Simulation summary

Formula, System, Functional, Remark, Stable charge across the gap of Al0.25Ga0.75N [e]
Ga on Al's site near the interface of Al2O3 on Al0.25Ga0.75N(0001), "2.8 Å into the amorphous Al2O3 from interface 1, the Ga face, (0001), of Al0.25Ga0.75N against Al2O3, at a site bonded to 6 O", DFT-r2SCAN, one site in one model; shallow levels aren't counted, 0.00